Simulation summary

formula; case; functional; remark; result
bare Ru(0001) surface; "C atom (bonded to 3 H and C; one of 4 alike) of intact adsorbed SiH3(NiPr2), coverage 0.99 × 10¹⁴ cm⁻²"; RPBE ΔSCF on r2SCAN+rVV10 geometries; "not checked against measurements; at best metastable, as a reacted form is lower"; chemical shift of the carbon 1s binding energy relative to C with 3 H and one C as neighbours in SiH3(NiPr2) vapour after adding the work function of the surface without adsorbate -1.25 eV
dried amorphous SiO2 surface with strained, exposed Si and a free OH density of 1.4 nm⁻²; C atom (bonded to 2 H, O and C) of intact adsorbed EtOH, coverage 0.69 × 10¹⁴ cm⁻²; r2SCAN ΔSCF on r2SCAN+rVV10 geometries; "not checked against measurements; one small patch, and a learned potential made the glass; the surface is metastable, as it has a lower form"; "core-level C 1s binding-energy shift (relative to C bonded to 2 H, O and C in gaseous EtOH) 1.26 eV; initial-state part of the C 1s shift (relative to C bonded to 2 H, O and C in gaseous EtOH) 2.14 eV; final-state (screening) part of the C 1s shift (relative to C bonded to 2 H, O and C in gaseous EtOH) -0.88 eV"
p(2×2)-O/Ir(111) (0.25 ML, fcc hollow); C atom (bonded to 3 F and C) of intact adsorbed CF3COOH, coverage 0.98 × 10¹⁴ cm⁻²; RPBE ΔSCF on r2SCAN+rVV10 geometries; "not checked against measurements; at best metastable, as a reacted form is lower; a bond of the surface opens"; chemical shift of the carbon 1s binding energy relative to C with 3 F and one C as neighbours in CF3COOH vapour after adding the work function of the surface without adsorbate -2.32 eV
bare Rh(111); "C atom (in C2H5Zn; bonded to 3 H and C) of the adsorbed product of the step ZnEt2 → ZnEt* + Et*, coverage 1.01 per nm²"; PBEsol ΔSCF on r2SCAN+rVV10 geometries; "not checked against measurements; the product may have lower forms"; C 1s binding energy shift relative to C bonded to 3 H and C in gas-phase diethylzinc, after adding the work function of the adsorbate-free surface -1.18 eV
pristine (101) facet of anatase TiO2; "C atom (in C5HF6O2; bonded to H and 2 C) of reacted hexafluoroacetylacetone (enol) (split into C5HF6O2 (on Ti) and H (on O)), coverage 0.86 × 10¹⁴ cm⁻²"; HSE06 ΔSCF on r2SCAN+rVV10 geometries; "not checked against measurements; other products may be lower"; C 1s core-level shift (CLS) referenced to C bonded to H and 2 C atoms in gas-phase hexafluoroacetylacetone (Hhfac) -1.52 eV
amorphous Al2O3 surface at a coverage of 7.2 OH per nm²; "C atom (bonded to 3 H and C; one of 3 alike) of intact adsorbed GaEt3, coverage 0.90 × 10¹⁴ cm⁻²"; HSE06 ΔSCF on r2SCAN+rVV10 geometries; "not checked against measurements; one small patch, and a learned potential made the glass; the surface is metastable, as it has a lower form"; BE(C 1s) − BE(C 1s of C bonded to 3 H and C in gaseous GaEt3) -1.09 eV
bare C54-TiSi2(001); C atom (bonded to 2 H, C and S) of intact adsorbed EtSH, coverage 0.64 per nm²; PBEsol ΔSCF on r2SCAN+rVV10 geometries; "not checked against measurements; the thin slab distorts; the surface is metastable, as it has a lower form"; core-level C 1s binding-energy shift (relative to C bonded to 2 H, C and S in gaseous EtSH, after adding the adsorbate-free surface's work function) -2.05 eV
(0001)-oriented β-Si3N4 with surface concentrations of 6.0 × 10¹⁴ NH2/cm² and 6.0 × 10¹⁴ NH/cm²; "C atom (in C6H19HfN4; bonded to 3 H and N; one of 2 alike) of the adsorbed product of the step N-Hf(NEtMe)3* + N2H4 → N-Hf(NEtMe)2(NHNH2)* + HNEtMe (earlier: Hf(NEtMe)4 binds at N-H and loses NEtMe as HNEtMe), coverage 0.67 × 10¹⁴ cm⁻²"; r2SCAN ΔSCF on r2SCAN+rVV10 geometries; "not checked against measurements; the product may have lower forms"; "XPS chemical shift of C 1s referenced to C bonded to 3 H and one N in TEMAHf vapor -1.37 eV; initial-state contribution to the C 1s core-level shift relative to C bonded to 3 H and N in gas-phase Hf(NEtMe)4 -0.72 eV; final-state contribution to the C 1s core-level shift relative to C bonded to 3 H and N in gas-phase Hf(NEtMe)4 -0.65 eV"
clean monoclinic ZrO2(-111) surface; "C atom (bonded to H and 2 C; one of 5 alike) of intact adsorbed aniline, coverage 0.75 × 10¹⁴ cm⁻²"; r2SCAN ΔSCF on r2SCAN+rVV10 geometries; not checked against measurements; "core-level C 1s binding-energy shift (relative to C bonded to H and 2 C in gaseous aniline, 1.39 and 1.39 Å from its heavy neighbours) -0.05 eV; initial-state part of the C 1s shift (relative to C bonded to H and 2 C in gaseous aniline, 1.39 and 1.39 Å from its heavy neighbours) 1.10 eV; final-state (screening) part of the C 1s shift (relative to C bonded to H and 2 C in gaseous aniline, 1.39 and 1.39 Å from its heavy neighbours) -1.15 eV"
unpassivated silicon (100) in the p(2×2) tilted-dimer structure; "C atom (bonded to H, 2 C and Ru; one of 9 alike) of intact adsorbed RuCp2, coverage 0.85 × 10¹⁴ cm⁻²"; r2SCAN ΔSCF on r2SCAN+rVV10 geometries; "not checked against measurements; partly dissociated, with a bond stretched by over 18%"; "core-level C 1s binding-energy shift (relative to C bonded to H, 2 C and Ru in gaseous RuCp2) -0.05 eV; initial-state part of the C 1s shift (relative to C bonded to H, 2 C and Ru in gaseous RuCp2) 1.54 eV; final-state (screening) part of the C 1s shift (relative to C bonded to H, 2 C and Ru in gaseous RuCp2) -1.59 eV"
Mo(110)-(2×1) with 0.5 ML of O in threefold hollow sites; C atom (bonded to H, O and C, and to 2 Mo of the surface) of intact adsorbed butanal, coverage 0.89 × 10¹⁴ cm⁻²; r2SCAN ΔSCF on r2SCAN+rVV10 geometries; not checked against measurements; "core-level C 1s binding-energy shift (relative to C bonded to H, O and C in gaseous butanal, after adding the adsorbate-free surface's work function) -3.73 eV; initial-state part of the C 1s shift (relative to C bonded to H, O and C in gaseous butanal, after adding the adsorbate-free surface's work function) 0.44 eV; final-state (screening) part of the C 1s shift (relative to C bonded to H, O and C in gaseous butanal, after adding the adsorbate-free surface's work function) -4.17 eV"
amorphous HfO2 surface at a coverage of 6.7 OH per nm²; "C atom (bonded to 2 H and 2 C; one of 2 alike) of intact adsorbed BuOH, coverage 0.84 × 10¹⁴ cm⁻²"; PBEsol ΔSCF on r2SCAN+rVV10 geometries; "not checked against measurements; one small patch, and a learned potential made the glass"; core-level C 1s binding-energy shift (relative to C bonded to 2 H and 2 C in gaseous BuOH, 1.52 and 1.52 Å from its heavy neighbours) -0.88 eV
distorted cubic TaN(100) without adsorbates; C atom (bonded to 2 H, O and C) of intact adsorbed EtOH, coverage 0.65 × 10¹⁴ cm⁻²; RPBE ΔSCF on r2SCAN+rVV10 geometries; "not checked against measurements; the thin slab distorts; the surface is metastable, as it has a lower form; the slab is probably too thin, so it may be 0.4 eV off; the hole is probably overscreened in this small cell"; core-level C 1s binding-energy shift (relative to C bonded to 2 H, O and C in gaseous EtOH, after adding the adsorbate-free surface's work function) -1.33 eV
TiN(100) (clean surface); "C atom (in C9H17HfN2; bonded to 3 H and N; one of 4 alike) of the adsorbed product of the step HfCp(NMe2)3 → Hf(C5H5)(NMe2)2* + NMe2*, coverage 0.86 × 10¹⁴ cm⁻²"; PBEsol ΔSCF on r2SCAN+rVV10 geometries; "not checked against measurements; the program warned about the relaxation's electronic state; the product may have lower forms; the hole is probably overscreened in this small cell"; C 1s core-level shift relative to C bonded to 3 H and N in gas-phase HfCp(NMe2)3, with the work function of the adsorbate-free surface added -1.45 eV
H-terminated Si0.5Ge0.5(100)-(2×1) (one H per dimer atom); "C atom (in C4F6; bonded to 2 C and F; one of 2 alike) of reacted hexafluorobutadiene (inserted into a surface Ge-Si bond), coverage 0.82 × 10¹⁴ cm⁻²"; PBEsol ΔSCF on r2SCAN+rVV10 geometries; "not checked against measurements; one random arrangement of the alloy; other products may be lower; less sure, as electrons probably drifted into a level that the hole pulls down"; core-level C 1s binding-energy shift (relative to C bonded to 2 C and F in gaseous C4F6) -2.28 eV
bare W(110) surface; C atom (bonded to H and 2 N) of intact adsorbed 1,2,4-triazole, coverage 0.88 × 10¹⁴ cm⁻²; RPBE ΔSCF on r2SCAN+rVV10 geometries; not checked against measurements; core-level C 1s binding-energy shift (relative to C bonded to H and 2 N in gaseous triazole, 1.32 and 1.36 Å from its heavy neighbours, after adding the adsorbate-free surface's work function) -1.55 eV